formula  case  theory  remark  log10 k_∞ (s⁻¹), upper bound, 200 °C  log10 k_∞ (s⁻¹), upper bound, 300 °C  log10 k_∞ (s⁻¹), upper bound, 400 °C
gas-phase reaction TaCpCl4 → TaCl4 + Cp  -  a collision-limit estimate on ωB97M(2)//PBE0-D3(BJ)  not checked against measurements  -12.9  -7.2  -3.2
gas-phase reaction RuH2(PF3)4 → RuH2(PF3)3 + PF3  -  a collision-limit estimate on ωB97M(2)//PBE0-D3(BJ)  not checked against measurements  -2.6  1.3  4.0
gas-phase reaction Li(Me-amd) → Li + Me-amd  Me-amd: N,N'-dimethylacetamidinato  a collision-limit estimate on CCSD(T)//PBE0-D3(BJ)  not checked against measurements; the program warned about an electronic state  -24.2  -17.1  -12.1
gas-phase reaction La(OMe)3 → La(OMe)2 + OMe  -  a collision-limit estimate on PBE0-D3(BJ)  not checked against measurements  -28.7  -20.5  -14.7